compound; case; method; remark; lg(k_des/s⁻¹) at T = 200 °C; lg(k_des/s⁻¹) at T = 300 °C; lg(k_des/s⁻¹) at T = 400 °C
Al(CH3)2Br adsorbed on Al-terminated Al3Ti(110); -; detailed balance with unit sticking on rev-vdW-DF2; "this method missed its lab check on binding energies; an adsorbate has partly split; some starts fell apart, so it may be short-lived"; 5.5; 7.5; 8.9
Al(CH3CH(CH2)CH3)2(CH3) adsorbed on Al-terminated γ-TiAl(110); -; detailed balance with unit sticking on rev-vdW-DF2; this method missed its lab check on binding energies; 7.5; 9.6; 11.1
Al(CH3)2F adsorbed on NiAl(110) exposing both Al and Ni atoms; -; detailed balance with unit sticking on rev-vdW-DF2; this method missed its lab check on binding energies; 4.5; 6.8; 8.3
TiBr4 adsorbed on the Si-terminated TiSi(210) surface (b < c < a); -; detailed balance with unit sticking on RPBE//rev-vdW-DF2; the same calculation in rev-vdW-DF2 missed its lab check on binding energies; 11.1; 12.1; 12.8
CH3CH2NHCH3/δ-Ni2Si(100) (Ni-terminated, axes b < a < c); -; detailed balance with unit sticking on r²SCAN+rVV10//rev-vdW-DF2; the same calculation in rev-vdW-DF2 missed its lab check on binding energies; -0.7; 2.4; 4.5
CH2CCH2 adsorbate on Ru(0001); -; detailed balance with unit sticking on RPBE//rev-vdW-DF2; the same calculation in rev-vdW-DF2 missed its lab check on binding energies; 2.2; 4.8; 6.7
cyclo[CH2CH2CH2CH2CH2] adsorbed on Si-terminated ZrSi2(021) (axes c < a < b); -; detailed balance with unit sticking on r²SCAN+rVV10//rev-vdW-DF2; the same calculation in rev-vdW-DF2 missed its lab check on binding energies; 11.8; 12.5; 12.9
Al(CH3CH(CH2)CH3)2(Me-amd) adsorbed on Al-terminated RuAl(100); Me-amd: N,N'-dimethylacetamidinate; detailed balance with unit sticking on r²SCAN+rVV10//rev-vdW-DF2; the same calculation in rev-vdW-DF2 missed its lab check on binding energies; 1.2; 4.7; 7.1
CH2NH adsorbed on TiN(100) exposing both N and Ti atoms; -; detailed balance with unit sticking on optB88-vdW//rev-vdW-DF2; the same calculation in rev-vdW-DF2 missed its lab check on binding energies; 5.4; 7.3; 8.5
SiCl3N(C(CH3)(NCH3))(CH3) adsorbed on Si-terminated MnP-type RhSi(011) (axes b < a < c); -; detailed balance with unit sticking on optB88-vdW//rev-vdW-DF2; "the same calculation in rev-vdW-DF2 missed its lab check on binding energies; a lower, chelated state may have been missed"; 4.9; 7.4; 9.1
SiH3Cl adsorbed on Co/Si-terminated CoSi2(110); -; detailed balance with unit sticking on r²SCAN+rVV10//rev-vdW-DF2; "the same calculation in rev-vdW-DF2 missed its lab check on binding energies; some starts fell apart, so it may be short-lived"; 10.5; 11.3; 11.7
AlHF2 adsorbed on Ir(111); -; detailed balance with unit sticking on optB88-vdW//rev-vdW-DF2; "the same calculation in rev-vdW-DF2 missed its lab check on binding energies; a bond is so stretched that an adsorbate may be little more than its pieces"; -9.5; -5.0; -1.9
HF adsorbate on Pt(111); -; detailed balance with unit sticking on rev-vdW-DF2; this method missed its lab check on binding energies; 11.4; 11.6; 11.7
adsorbed atomic F on Si-terminated PtSi(011) (cell with b < a < c); -; detailed balance with unit sticking on rev-vdW-DF2; this method missed its lab check on binding energies; -45.4; -34.9; -27.6
CH4 adsorbed on the Al-terminated Al3Ta(110) surface; -; detailed balance with unit sticking on optB88-vdW//rev-vdW-DF2; the same calculation in rev-vdW-DF2 missed its lab check on binding energies; 11.1; 11.2; 11.2
C6H6 adsorbed on Mo(321); -; detailed balance with unit sticking on optB88-vdW//rev-vdW-DF2; the same calculation in rev-vdW-DF2 missed its lab check on binding energies; -7.6; -3.3; -0.4